First-principles data

With vdW-DF2, we obtain for Ge3S2Se4 (space group P-3m1) a density of states within about 0.2 eV of the Fermi level of 0.429 states/eV per atom.